Computed values

Within DFT (LDA), B substituting for Ge in thortveitite-type Sc2Ge2O7 [C2/m] (1 in 6) (remark: doubtful: it includes the strain energy of another functional's geometry) is found to have a substitution energy of 0.85 eV.
Within DFT-HSE06, the (100) facet of TiGeO4 [I-4m2] (d_slab = 7.4 Å) is found to have an electron affinity χ of 3.79 eV.
Within PET-OMat-S (machine-learned potential), a neutral Se antisite on the S site (site 1 of 5) in Zn7S5SeTe [R3m] (vs. pure elements, 42 atoms/cell) is found to have a defect formation energy of 0.18 eV.
α-Ta2C was studied in SCAN+rVV10, where its average DOS within approximately ±0.4 eV of the Fermi level equals 0.244 states/eV per atom.
Cd6Pb2Se4TeS3 [Fmm2] was studied in DFT-HSE06 (remark: doubtful: the cell and its end members may not have kept one structure), where its excess enthalpy over a mechanical mixture of Pmm2 PbCd3Se2Te2 and Pmm2 PbCd3Se2S2 equals 1.800 meV per atom.
Within MACE-MPA-0 (machine-learned potential), AlPt2Pd [P4/mmm] is found to have a Θ_D (elastic) of 308.8 K.
Within DFT-r2SCAN, the (11-20) surface of RbZnP [P-6m2] (6.1 Å film) is found to have an ionization potential (IP) of 3.70 eV.
Al2Y3S6 [C2/m] was studied in DFT-PBEsol, where its average DOS within approximately ±0.4 eV of the Fermi level equals 0.471 states/eV per atom and its excess enthalpy over a mechanical mixture of C2/m Al5S6 and C2/m Y5S6 equals 110.3 meV per atom.
Neutral O at an interstitial site in Ca2SiS4 [Ama2] (simulation box of 28 atoms) was studied in rev-vdW-DF2, where its theoretical maximum bandgap in the neighbourhood of the Fermi energy equals 2.625 eV and its theoretical occupied-unoccupied gap equals 2.625 eV.
The (010) facet of ordered InP0.25As0.75 [Cm] (d_slab = 10.7 Å) was studied in rMS-RPBEl, where its theoretical energy band gap equals 0.94 eV.
Within vdW-DF2, a (010)-oriented slab of NiPt5 (approximately 12 Å thick, with Cu on the outermost Pt sites) is found to have a spin polarization P close to the Fermi level of -16.44 % and a maximum atom-resolved spin moment of 0.433 μ_B.
Within DFT-HSE06, a neutral vanadium antisite on the Ca site in VCa2O3 [Immm] (simulation box of 36 atoms) is found to have a theoretical maximum bandgap in the neighbourhood of the Fermi energy of 3.357 eV, a theoretical occupied-unoccupied gap of 3.357 eV, a total spin moment per cell of 3 μ_B and a maximum atom-resolved spin moment of 2.418 μ_B.
The (11-20) facet of Al3In2P4Sb [R3m] (d_slab = 8.2 Å) was studied in DFT (LDA), where its ionization potential (IP) equals 5.17 eV.
The (001) facet of Ni6RhZr2 [C2/m] (d_slab = 18.0 Å) was studied in DFT-PBEsol, where its average DOS within approximately ±0.2 eV of the Fermi level equals 1.095 states/eV per atom.
The (110) facet of Al3Fe4Mn [P4/mmm] (d_slab = 4.0 Å) was studied in DFT-r2SCAN, where its average DOS within approximately ±0.2 eV of the Fermi level equals 0.403 states/eV per atom, its spin polarization P close to the Fermi level equals -13.62 % and its maximum atom-resolved spin moment equals 4.186 μ_B.
Within mTASK, substitutional Si on the Al site (site 2 of 4) in ordered Ga0.125Al0.875P [P-42m] (1/14 substitution) is found to have a theoretical maximum bandgap in the neighbourhood of the Fermi energy of 2.341 eV and a theoretical occupied-unoccupied gap of 0.000 eV.